{"formula": "adsorption system SiH2OC(CF3)(CHC(CF3)(O)) on ruthenium (0001)", "xc": "r2SCAN+rVV10//rev-vdW-DF2", "remark": "the same calculation in rev-vdW-DF2 missed its lab check", "E_f vs. H2O(g), CH4(g), SiH4(g), HF(g) and H2(g) [eV]": 5.62}